Simulation summary

[ωB97X-D3(BJ)] gaseous AsS⁺, singlet, cation of: arsenic monosulfide: interatomic distance d(As-S) = 1.918 Å